First-principles data

ωB97M-V//ωB97X-D3(BJ) predicts that the homogeneous gas-phase silylation step RhCl(PF₃)₂ + SiH₂Cl₂ → Rh(SiHCl₂)(PF₃)₂ + HCl (remark: not checked against measurements) has a reaction enthalpy at 298 K of 21.2 kJ/mol, a Gibbs energy of reaction at 100 °C and 1 bar of 32.5 kJ/mol, a Gibbs energy of reaction at 200 °C and 1 bar of 35.8 kJ/mol, a Gibbs energy of reaction at 300 °C and 1 bar of 39.0 kJ/mol and a Gibbs energy of reaction at 400 °C and 1 bar of 42.2 kJ/mol.

r²SCAN+rVV10//PBE0-D3(BJ) predicts that the gas-phase reaction CH3C(CH2)CCH → CH2CCCH + CH3 has a reaction enthalpy at 298 K of 331.8 kJ/mol.

rev-vdW-DF2//PBE0-D3(BJ) gives the gas-phase reaction Ir(EtCp)(cod) → IrH(cod) + cyclo[C(CHCH3)CHCHCHCH] (cod: 1,5-cyclooctadiene) (remark: not checked against measurements) a reaction enthalpy at 298 K of 309.7 kJ/mol.

CCSD(T)//PBE0-D3(BJ) predicts that the gas-phase reaction Al(CH3CH(CH2)CH3)2(Me-amd) → Al(CH3NC(CH2)NCH3)(CH3CH(CH2)CH3) + CH3CH(CH3)CH3 (Me-amd: N,N'-dimethylacetamidinate) (remark: not checked against measurements) has a reaction enthalpy at 298 K of 129.4 kJ/mol.

CCSD(T)//PBE0-D3(BJ) predicts that the gas-phase reaction ZrEt4 + H2O → ZrEt3(OH) + C2H6 (remark: not checked against measurements) has a reaction enthalpy at 298 K of -196.6 kJ/mol.

ωB97M-V//ωB97X-D3(BJ) predicts that the homogeneous gas-phase silylation step Rh(CH₂CHCH₂)(CO)₂ + SiH₄ → Rh(SiH₃)(CO)₂ + CH₃CHCH₂ (remark: not checked against measurements) has a reaction enthalpy at 298 K of 55.7 kJ/mol, a Gibbs energy of reaction at 100 °C and 1 bar of 36.6 kJ/mol, a Gibbs energy of reaction at 200 °C and 1 bar of 31.7 kJ/mol, a Gibbs energy of reaction at 300 °C and 1 bar of 26.9 kJ/mol and a Gibbs energy of reaction at 400 °C and 1 bar of 22.1 kJ/mol.

r²SCAN-D4//PBE0-D3(BJ) gives the gas-phase reaction SiH3(nBu) → SiH4 + C4H8 (C4H8: 1-butene) (remark: not checked against measurements) a reaction enthalpy at 298 K of 116.9 kJ/mol.

r²SCAN-D4//PBE0-D3(BJ) gives the gas-phase reaction Sn(OtBu)4 + H2S → Sn(OtBu)3(SH) + tBuOH (remark: not checked against measurements) a reaction enthalpy at 298 K of -23.7 kJ/mol.

PBE0-D3(BJ) gives the gas-phase reaction cyclo[CH2CH2CH2CH2CH2CH2CHCH] → cyclo[CH2CH2CH2CHCH2CH2CHCH] + H (remark: not checked against measurements) a reaction enthalpy at 298 K of 368.4 kJ/mol and a reaction entropy at 298 K and 1 bar of 119 J/(mol K).

ωB97M-V//PBE0-D3(BJ) gives the gas-phase reaction W(OMe)6 + NH3 → W(NH2)(OMe)5 + MeOH (remark: not checked against measurements) a reaction enthalpy at 298 K of 49.4 kJ/mol, a Gibbs energy of reaction at 298 K and 1 bar of 45 kJ/mol, a Gibbs energy of reaction at 500 K and 1 bar of 40 kJ/mol and a Gibbs energy of reaction at 700 K and 1 bar of 34 kJ/mol.

r²SCAN-D4//PBE0-D3(BJ) gives the gas-phase reaction SiMe3(NC4H8) + HF → SiMe2F(NC4H8) + CH4 (NC4H8: pyrrolidino) a reaction enthalpy at 298 K of -167.0 kJ/mol.

r²SCAN-D4//PBE0-D3(BJ) predicts that the gas-phase reaction CH3CH(CH3)NCHCHO → CH3C(CH3)NCHCHO + H (remark: not checked against measurements) has a reaction enthalpy at 298 K of 289.4 kJ/mol.

RPBE//PBE0-D3(BJ) gives the gas-phase reaction SiH3OCH3 → SiHOCH3 + H2 (remark: not checked against measurements) a reaction enthalpy at 298 K of 155.9 kJ/mol.

ωB97M-V//ωB97X-D3(BJ) gives the insertion RhCl₃(g) + SiCl₂(g) → Rh(SiCl₃)Cl₂(g) (remark: this method missed its lab check on transition metals' reaction enthalpies; a ground state's spin is unsure) a reaction enthalpy at 298 K of -314.6 kJ/mol, a Gibbs energy of reaction at 100 °C and 1 bar of -248.8 kJ/mol, a Gibbs energy of reaction at 200 °C and 1 bar of -230.4 kJ/mol, a Gibbs energy of reaction at 300 °C and 1 bar of -212.2 kJ/mol and a Gibbs energy of reaction at 400 °C and 1 bar of -194.0 kJ/mol.

PBE0-D3(BJ)//ωB97X-D3(BJ) predicts that the NiCl + SiH₃Cl abstraction channel of the gas-phase NiCl₂ + SiH₃ reaction (remark: the same calculation in ωB97M-V missed its lab check on transition metals' reaction enthalpies) has a reaction enthalpy at 298 K of -87.0 kJ/mol.

CCSD(T)//ωB97X-D3(BJ) gives the ligand redistribution SiHCl₃(g) + BCl₃(g) → SiCl₄(g) + BHCl₂(g) (remark: not checked against measurements) a reaction enthalpy at 298 K of -14.0 kJ/mol.

PBE0-D3(BJ) gives the gas-phase reaction Si(CH3)3(OC(CF3)(CHC(CF3)(O))) → Si(CH3)3(OC(CF3)(CHCO)) + CF3 (remark: not checked against measurements) a reaction enthalpy at 298 K of 322.4 kJ/mol and a reaction entropy at 298 K and 1 bar of 208 J/(mol K).

r²SCAN-D4//ωB97X-D3(BJ) gives the gas-phase abstraction Ir(EtCp)(chd) + OH → Ir(cyclo[CH2CHCHCHCHCH])(EtCp) + H2O (chd: 1,3-cyclohexadiene) (remark: the same calculation in ωB97M-V missed its lab check on transition metals' reaction enthalpies) a reaction enthalpy at 298 K of -125.3 kJ/mol.

PW6B95-D3(BJ)//ωB97X-D3(BJ) gives the homogeneous gas-phase protolytic reaction between GaF₃ and CH₃OH producing Ga(CH₃O)F₂ and HF a reaction enthalpy at 298 K of 18.9 kJ/mol.

RPBE//PBE0-D3(BJ) predicts that the gas-phase reaction Co(iPr-amd)2 → Co(CH3CH(CH3)NC(CH3)NCHCH3)(iPr-amd) + CH3 (iPr-amd: N,N'-diisopropylacetamidinate) (remark: not checked against measurements; a ground state's spin is unsure) has a reaction enthalpy at 298 K of 216.1 kJ/mol.

PBE0-D3(BJ) predicts that the gas-phase reaction VCl4 + H2O → VCl3(OH) + HCl (remark: not checked against measurements) has a reaction enthalpy at 298 K of 10.4 kJ/mol and a reaction entropy at 298 K and 1 bar of 12 J/(mol K).

PBE0-D3(BJ) predicts that the gas-phase reaction Sn(OiPr)4 + NH3 → Sn(NH2)(OiPr)3 + iPrOH (remark: not checked against measurements) has a reaction enthalpy at 298 K of 29.1 kJ/mol and a reaction entropy at 298 K and 1 bar of 72 J/(mol K).

r²SCAN+rVV10//PBE0-D3(BJ) gives the gas-phase reaction SiH3N(C(CH3)(NCH3))(CH3) → SiHN(C(CH3)(NCH3))(CH3) + H2 (remark: not checked against measurements) a reaction enthalpy at 298 K of 116.9 kJ/mol.

PBE0-D3(BJ) gives the gas-phase reaction AlCpCl2 → AlCpCl + Cl (remark: not checked against measurements) a reaction enthalpy at 298 K of 461.9 kJ/mol and a reaction entropy at 298 K and 1 bar of 130 J/(mol K).